{"compound": "GeO₄Si", "space_group": "#65", "system": "(100) surface, slab thickness = 6.1 Å", "method": "GGA-PBE", "electron affinity [eV]": 5.0}
{"compound": "I₄PbSn", "space_group": "#10", "system": "sheet, layer number N = 1", "method": "PBEsol+D3", "electron affinity [eV]": 3.9}
{"compound": "BiSbSnTe₄", "system": "sheet", "method": "HSE06", "electron affinity [eV]": 4.2}
{"compound": "Ge", "system": "(001) surface, 13.0 Å layer with hydrogen surface passivation", "method": "GGA-PBE", "electron affinity [eV]": 4.0}
{"compound": "MgO₂Zn", "space_group": "#59", "system": "(100) surface, slab thickness = 7.6 Å", "method": "GGA-PBE", "electron affinity [eV]": 4.3}
{"compound": "BiBr₃", "space_group": "#12", "system": "sheet, layer number N = 1", "method": "HSE06@PBE", "electron affinity [eV]": 4.0}
{"compound": "AsHg₂I", "space_group": "#160", "system": "(11-20) surface, slab thickness = 6.7 Å", "method": "LDA", "electron affinity [eV]": 4.2}
{"compound": "YAlO3", "space_group": "R-3c", "system": "(11-20) surface, 10.6 Å film", "method": "PBE0@PBE", "electron affinity [eV]": 1.8}
{"compound": "wurtzite ClLi", "system": "(10-10) surface, slab thickness = 3.4 Å", "method": "LDA", "electron affinity [eV]": 1.9}
{"compound": "GaNbO₄", "space_group": "#65", "system": "(010) surface, slab thickness = 13.4 Å", "method": "HSE06@PBE", "electron affinity [eV]": 4.6}
{"compound": "CdHgSTe", "space_group": "#160", "system": "(11-20) surface, slab thickness = 8.7 Å", "method": "HSE06", "electron affinity [eV]": 4.1}
{"compound": "BiSbTe3", "space_group": "R3m", "system": "sheet, 1 layer", "method": "r2SCAN+D3(BJ)", "remark": "doubtful", "electron affinity [eV]": 4.2}
{"compound": "Sb₂Te₃", "space_group": "#166", "system": "sheet, layer number N = 1", "method": "HSE06", "electron affinity [eV]": 4.1}
{"compound": "CsNa2BO3", "system": "(100) film, about 9 Å thick, with S for the outermost O", "method": "RPBE", "electron affinity [eV]": 1.5}
{"compound": "BiSbSeTe₂", "space_group": "#12", "system": "sheet, 2-layer slab", "method": "r2SCAN+D3(BJ)", "electron affinity [eV]": 4.4}
{"compound": "KGaF4", "space_group": "I-4m2", "system": "(100) surface, 7.4 Å film", "method": "LAK", "electron affinity [eV]": 3.3}
{"compound": "Bi₂Sb₂Se₃Te₃", "system": "sheet", "method": "HSE03", "remark": "doubtful", "electron affinity [eV]": 4.7}
{"compound": "C₂HfSi", "space_group": "#160", "system": "(11-20) surface, slab thickness = 9.8 Å", "method": "GGA-PBEsol", "electron affinity [eV]": 3.0}
{"compound": "CO₂Si₂", "space_group": "#119", "system": "sheet, 2-layer slab", "method": "LDA", "electron affinity [eV]": 4.9}
{"compound": "Mg5ZnO6", "space_group": "Cmmm", "system": "(010) surface, 19.0 Å film", "method": "HSE06", "electron affinity [eV]": 1.5}
{"compound": "AlAs₄Ga₃", "space_group": "#8", "system": "(010) surface, slab thickness = 6.1 Å", "method": "HSE06@PBE", "electron affinity [eV]": 4.2}
{"compound": "rutile HfO2", "space_group": "P42/mnm", "system": "(001) surface, 4.8 Å film", "expt.": "HfO2 (phase not stated): electron affinity 2.7 eV", "method": "HSE06@PBE", "electron affinity [eV]": 1.9}
{"compound": "FeSi", "system": "(001) film, about 9 Å thick, with Ni for the outermost Fe", "method": "r2SCAN+rVV10", "electron affinity [eV]": 4.6}
{"compound": "In₂PSb", "space_group": "#160", "system": "(11-20) surface, slab thickness = 8.9 Å", "method": "GGA-PBEsol", "electron affinity [eV]": 3.8}
{"compound": "In₂SSe", "space_group": "#8", "system": "sheet, 3-layer slab", "method": "r2SCAN+D3(BJ)", "remark": "doubtful", "electron affinity [eV]": 3.8}
{"compound": "zinc blende AlN", "system": "(110) surface, slab thickness = 7.7 Å", "expt.": "AlN (wurtzite, P63mc): electron affinity 1.9 eV (298 K)", "method": "HSE06@PBE", "electron affinity [eV]": 2.8}
{"compound": "CuPt-ordered AlInP₂", "space_group": "#160", "system": "(11-20) surface, slab thickness = 4.0 Å", "method": "PBE0@PBE", "electron affinity [eV]": 3.1}
{"compound": "CaGeMg", "space_group": "#216", "system": "(110) surface, slab thickness = 19.2 Å", "method": "WC", "electron affinity [eV]": 2.5}
{"compound": "Br₅Mg₄P", "space_group": "#189", "system": "(10-10) surface, slab thickness = 20.4 Å", "method": "revPBE+D3(BJ)", "electron affinity [eV]": 3.4}
{"compound": "Janus PtSSe", "space_group": "#156", "system": "sheet, 2-layer slab", "method": "GGA-PBE", "remark": "doubtful", "electron affinity [eV]": 4.2}
{"compound": "O₃SnZn", "space_group": "#12", "system": "(001) surface, slab thickness = 18.0 Å", "method": "GGA-PBE", "electron affinity [eV]": 6.3}
{"compound": "phenacite-type Ge₃N₄", "system": "(0001) surface, slab thickness = 7.8 Å", "method": "revTPSS", "electron affinity [eV]": 5.2}